DFT results

Task: estimate the rev-vdW-DF2 result for AlCl₂I on Al/Rh-terminated RhAl(110) (remark: a pose with a barely broken bond is lower; some starts fell apart, so it may be short-lived).
Answer: adsorbate Al–I bond length 2.73 angstrom